Computed values

When the (001) HfAuIn surface [Cmcm, #63] (thickness t = 6.8 Å) is calculated with rev-vdW-DF2, the work function is 4.03 eV.
We ran r²SCAN+D3(BJ)-ATM on the (001) ScAsSe surface [Pnma, #62] (thickness t = 18.1 Å) and found that its surface energy is 0.86 J/m².
We ran PBEsol on a film with its surfaces parallel to the (100) planes of Sc5SiSe4 (around 9 Å thick, {310} surface in the parent cubic setting) and found that its density of states within about 0.2 eV of the Fermi level is 0.505 states/eV per atom.
When a film with its surfaces parallel to the (10-10) planes of TaCrGe (film thickness ~12 Å, plane indexed on the ordered lattice) is calculated with r2SCAN, the density of states within about 0.2 eV of the Fermi level is 0.449 states/eV per atom, the spin polarisation near the Fermi level is -44.55 % and the largest spin moment on one atom is 2.642 μB.
When a substitutional oxygen impurity at the nitrogen site (O_N) (site 3 of 4) in ordered In0.5Ga0.5N [Pc, #7] (substitution level 1/16) is calculated with r2SCAN, the lattice constant a is 6.473 Å, the lattice constant b is 5.809 Å, the lattice constant c is 6.405 Å, the mean distance from the doped site to its 4 nearest neighbours is 2.140 Å and the change in volume per atom is 0.916 %.
We ran HSE06 on the (110) TiTaIr2 surface [P4/mmm, #123] (thickness t = 6.1 Å) and found that its theoretical band gap is 0.00 eV.
When the (001) LaCoC surface [P2_1/c, #14] (thickness t = 11.1 Å) is calculated with HSE12s+SOC (remark: doubtful), the theoretical band gap is 0.27 eV.
When a neutral Sn vacancy in SrRh6Sn3As [P-6m2] (33-atom cell) is calculated with HSE12s, the density of states within about 0.4 eV of the Fermi level is 0.417 states/eV per atom.
When a substitutional nickel impurity at the manganese site (Ni_Mn) (site 2 of 3) in Mn4CrO8 [C2/m, #12] (substitution level 1/8) is calculated with HSE12s (remark: not the ground state), the net spin moment of the cell is 33 μB and the largest spin moment on one atom is 4.394 μB.
When a neutral copper-on-titanium antisite defect (Cu_Ti) in TiNi2CuAl2 [Amm2, #38] (periodic cell with 24 atoms) is calculated with PBEsol, the density of states within about 0.4 eV of the Fermi level is 0.622 states/eV per atom.
We ran r2SCAN on Ga7P6As [Cm, #8] and found that its lattice constant a is 12.85 Å, its lattice constant b is 3.878 Å and its lattice constant c is 11.62 Å.
When Bi2Sb2SeTe5 [P2/m, #10] is calculated with PET-OMat-S+D3(BJ) (machine-learned potential), the formation energy is -0.21 eV per atom.
We ran PBEsol on double perovskite Sr2CeIrO6 and found that its density of states within about 0.4 eV of the Fermi level is 0.489 states/eV per atom, its spin polarisation near the Fermi level is -19.04 % and its largest spin moment on one atom is 0.288 μB.
When the (100) surface of Na2MgSnSe4 [I-4] (17.2 Å film) is calculated with LDA, the ionization potential is 5.84 eV.
When a 2D form of MgSb2F8 [C2/m, #12] (layer count 2) is calculated with rVV10, the cleavage energy is 0.50 J/m².
When PuRu [Pm-3m] is calculated with LDA (remark: doubtful), the density of states within about 0.2 eV of the Fermi level is 2.487 states/eV per atom, the mean Fermi velocity is 1.632 10⁵ m/s, the spin polarisation near the Fermi level is 79.03 % and the largest spin moment on one atom is 4.296 μB.